Simulation summary

We ran DFT (PBEsol) on Lu2Sc2Os [I4/mmm, No. 139] and found that its net spin moment is 0.0 Bohr magnetons per atom.

When Ba2CaHg2 [P4/mbm, No. 127] is calculated with r2SCAN+rVV10, the net spin moment is 0.1 Bohr magnetons per atom.

We ran r2SCAN meta-GGA on ScZrInN [P-6m2, No. 187] and found that its net spin moment is 0.0 Bohr magnetons per atom.

We ran DFT (PBEsol) on NaYPd2Sb2 [P63/mmc] and found that its net spin moment is 0.0 Bohr magnetons per atom.

We ran r2SCAN meta-GGA on BiZnO3 [R3, No. 146] and found that its net spin moment is 0.0 Bohr magnetons per atom.

We ran DFT (PBEsol) on TiReTc [P-3m1, No. 164] and found that its net spin moment is 0.0 Bohr magnetons per atom.

When ordered Sr0.5Ca0.5O [I4_1/amd, No. 141] is calculated with HSE06 hybrid DFT, the net spin moment is 0.0 Bohr magnetons per atom.

When MnP-type nickel monosilicide is calculated with r2SCAN meta-GGA, the net spin moment is 0.0 Bohr magnetons per atom.

We ran r2SCAN+rVV10 on RbTlSb2Te4 [P2/m, No. 10] and found that its net spin moment is 0.0 Bohr magnetons per atom.

We ran r2SCAN+rVV10 on Cs2SiH2Cl4 [I4/mmm, No. 139] and found that its net spin moment is 0.0 Bohr magnetons per atom.

When AgInSiTe4 [I-4, No. 82] is calculated with r2SCAN meta-GGA, the net spin moment is 0.0 Bohr magnetons per atom.

When RbHTeO3 [P1, No. 1] is calculated with DFT (PBEsol), the net spin moment is 0.0 Bohr magnetons per atom.

When La2Te [I4/mmm] is calculated with r2SCAN+rVV10, the net spin moment is 0.0 Bohr magnetons per atom.

We ran r2SCAN meta-GGA on aluminium selenide [Cc, No. 9] and found that its net spin moment is 0.0 Bohr magnetons per atom.

When MgSc6S8 [R3m, No. 160] is calculated with r2SCAN meta-GGA, the net spin moment is 0.0 Bohr magnetons per atom.

When LaMg2 [P6_3/mmc, No. 194] is calculated with r2SCAN meta-GGA, the net spin moment is 0.0 Bohr magnetons per atom.

We ran r2SCAN meta-GGA on YSe [P63/mmc] and found that its net spin moment is 0.0 Bohr magnetons per atom.

We ran r2SCAN+rVV10 on LiHfS2 [P-3m1] and found that its net spin moment is 0.0 Bohr magnetons per atom.

When Na2Li7As3 [I4/mmm, No. 139] is calculated with DFT (PBEsol), the net spin moment is 0.0 Bohr magnetons per atom.

When LaPtSi [I41md] is calculated with r2SCAN+rVV10, the net spin moment is 0.0 Bohr magnetons per atom.

When ZnBe3Se4 [P-43m, No. 215] is calculated with r2SCAN meta-GGA, the net spin moment is 0.0 Bohr magnetons per atom.

We ran r2SCAN meta-GGA on YGaC3 [P6/mmm, No. 191] and found that its net spin moment is 0.0 Bohr magnetons per atom.

We ran r2SCAN+rVV10 on CsCl4 [I4_1/amd, No. 141] and found that its net spin moment is 0.0 Bohr magnetons per atom.

We ran r2SCAN meta-GGA on W3Be2 [P4/mbm, No. 127] and found that its net spin moment is 0.0 Bohr magnetons per atom.

When KAgY2S4 [R-3m] is calculated with r2SCAN meta-GGA, the net spin moment is 0.0 Bohr magnetons per atom.

We ran r2SCAN+rVV10 on Na2ThSb2 [P-3m1, No. 164] and found that its net spin moment is 0.0 Bohr magnetons per atom.

We ran r2SCAN meta-GGA on C15 LaPt2 and found that its net spin moment is 0.0 Bohr magnetons per atom.

When KCdI3 [Cmcm, No. 63] is calculated with vdW-DF3-opt2, the net spin moment is 0.0 Bohr magnetons per atom.

We ran r2SCAN meta-GGA on SrPdZn [Pnma, No. 62] and found that its net spin moment is 0.0 Bohr magnetons per atom.

When Sr2AcCu3O6 [C2/m, No. 12] is calculated with r2SCAN+rVV10, the net spin moment is 0.0 Bohr magnetons per atom.

When Li2TaP2 [P-3m1, No. 164] is calculated with r2SCAN meta-GGA, the net spin moment is 0.0 Bohr magnetons per atom.

We ran r2SCAN+rVV10 on Sr4H4I3Cl [Pmm2, No. 25] and found that its net spin moment is 0.0 Bohr magnetons per atom.